Calculated properties

DFT-HSE06 run on CuBaN [P42/mmc], substitutional La on the Ba site, 1 in every 8 substituted finished: calculated max. energy gap near E_F = 0.255 eV, calculated ε(lowest unoccupied) − ε(highest occupied) = 0.000 eV
HSE06+D3(BJ) run on 3R-MoS2, substitutional Rh on the Mo site, 1 in every 16 substituted finished: calculated max. energy gap near E_F = 0.773 eV, calculated ε(lowest unoccupied) − ε(highest occupied) = 0.773 eV, net μ_spin per cell = 3 μ_B, maximum local spin moment = 0.565 μ_B
DFT-HSE06 run on MoBr4 [C2/m], neutral Mo vacancy defect, 30-site supercell (remark: doubtful: the cell, or its vacuum, may be too small for this result) finished: calculated max. energy gap near E_F = 0.620 eV, calculated ε(lowest unoccupied) − ε(highest occupied) = 0.620 eV, net μ_spin per cell = 4 μ_B, maximum local spin moment = 1.047 μ_B
DD-RSH-CAM run on Ti3SiO8 [P2/m], substitutional Bi on the Si site, 1 in every 4 substituted (remark: doubtful) finished: calculated max. energy gap near E_F = 1.638 eV